Calculated properties

Cd2ZnSeTe2 (space group Cm) | DFT (PBEsol) | calculated Eg^dir 0.650 eV
PbZrO3 (PZO) (space group P21/c), (1 0 0)-oriented surface, 13.9 Å thin film | hybrid DFT (HSE06) | calculated Eg^dir 3.972 eV
Zn3Se2Te(0 1 0) (space group Cc), 18.4 Å thin film | hybrid DFT (HSE06) | calculated Eg^dir 2.423 eV
Ag2SiTe3 (space group Cmc21), (010) surface, 11.4 Å film | hybrid DFT (HSE06) | calculated Eg^dir 1.597 eV